Within DFT (r2SCAN), the (201) surface of B20 MnSi (P213) is found to have an E_vac − E_F of 4.5 eV.
The (510) face of scandium selenide (Sc₅Se₂) (#15) was studied in DFT (r2SCAN), where its E_vac − E_F equals 3.2 eV.
Within DFT (r2SCAN), the (100) surface of Zr4Zn2O (C2/m) is found to have an E_vac − E_F of 3.9 eV.
Within DFT (r2SCAN), the (100) face of strontium cobalt boride (SrCo₄B₄) (#86) is found to have an E_vac − E_F of 2.5 eV.